{"compound": "MnTaNbO6", "space_group": "P21212", "method": "hybrid DFT (HSE06)", "calculated band gap [eV]": 3.8}
{"compound": "rhombohedral Ga2Sr3O6", "space_group": "R-3", "method": "hybrid DFT (HSE06)", "calculated band gap [eV]": 4.4}